Computed values

At the DFT-PBEsol level, LaCd2Al2 in I4/mmm shows a net moment of 0.0 μB per atom.

According to DFT-r2SCAN, Ba8Pt3As in P-3m1 has a net moment of 0.0 μB per atom.

At the r²SCAN+rVV10 level, Ba2CdBr6 in P-62m shows a net moment of 0.0 μB per atom.

According to r²SCAN+rVV10, KMg3Pt2 in P6/mmm has a net moment of 0.0 μB per atom.

At the r²SCAN+rVV10 level, LiCuO2 in P21/c, No. 14 shows a net moment of 0.0 μB per atom.

According to r²SCAN+U, NiO in Fm-3m has a net moment of 0.0 μB per atom.

At the r²SCAN+rVV10 level, AgO in C2/m shows a net moment of 0.0 μB per atom.

At the DFT-PBEsol level, TcRh2 in Cmcm shows a net moment of 0.0 μB per atom.

At the r²SCAN+rVV10 level, Bi2SeS2 in R-3m, No. 166 shows a net moment of 0.0 μB per atom.

At the DFT-r2SCAN level, Na3BiO3 in I-43m shows a net moment of 0.0 μB per atom.

According to DFT-r2SCAN, ZrTc2 in Fd-3m has a net moment of 0.0 μB per atom.

According to HSE06+D3, LiInS2 in P-4m2 has a net moment of 0.0 μB per atom.

At the DFT-r2SCAN level, YBe2Al2 in P4/nmm, No. 129 shows a net moment of 0.0 μB per atom.

At the DFT-r2SCAN level, SrLuOsH7 in P3m1, No. 156 shows a net moment of 0.0 μB per atom.

At the r²SCAN+U level, Sr2CoTaO6 in Fm-3m, No. 225 shows a net moment of 0.0 μB per atom.

At the DFT-r2SCAN level, CaNbO2F3 in Cc, No. 9 shows a net moment of 0.0 μB per atom.

At the DFT-r2SCAN level, Cs2KGeF7 in P4/mbm, No. 127 shows a net moment of 0.0 μB per atom.

At the DFT-r2SCAN level, indium sesquioxide in Pbcn, No. 60 shows a net moment of 0.0 μB per atom.

According to r²SCAN+rVV10, GaF2 in Pmma, No. 51 has a net moment of 0.0 μB per atom.

At the DFT-r2SCAN level, BaSi3 in I4/mmm, No. 139 shows a net moment of 0.0 μB per atom.

According to HSE06+D3, Ga3SbSe2Br2 in Imm2, No. 44 has a net moment of 0.0 μB per atom.

At the r²SCAN+rVV10 level, Ba2TiTaS6 in P-3m1, No. 164 shows a net moment of 0.0 μB per atom.

At the DFT-HSE06 level, Ra2MoO5 in Pna21, No. 33 shows a net moment of 0.0 μB per atom.

At the r²SCAN+rVV10 level, ordered Rb0.5Na0.5Br in R-3m, No. 166 shows a net moment of 0.0 μB per atom.

At the r²SCAN+rVV10 level, PbGe2Se2S in Ama2, No. 40 shows a net moment of 0.0 μB per atom.

At the DFT-PBEsol level, Li2CaGa in Fm-3m, No. 225 shows a net moment of 0.0 μB per atom.

According to optB86b-vdW, Li4PdPt3 in P-6m2, No. 187 has a net moment of 0.0 μB per atom.

At the DFT-r2SCAN level, Rb2CdZnP2 in Pmm2 shows a net moment of 0.0 μB per atom.

According to r²SCAN+rVV10, TlCaBr2Cl in Amm2, No. 38 has a net moment of 0.0 μB per atom.

According to DFT-PBEsol, Y2B3C5 in Amm2 has a net moment of 0.0 μB per atom.

According to vdW-DF-cx, LiHCl2 in R-3m, No. 166 has a net moment of 0.0 μB per atom.

According to DFT-r2SCAN, La3NpO8 in Cmc21, No. 36 has a net moment of 0.0 μB per atom.